At the r²SCAN+rVV10 level, monoclinic RbLi11TaSb3S16 (P2_1, No. 4) shows a volume of 22.9 Å³/atom.
According to r²SCAN, Ti3Mo3Re (Pnma) has a volume of 15.5 Å³/atom.
According to r²SCAN+rVV10, BaY2Hf4S12 (C2/m) has a volume of 25.7 Å³/atom.
At the r²SCAN+rVV10 level, Ca2Hg2N (R-3m) shows a volume of 21.9 Å³/atom.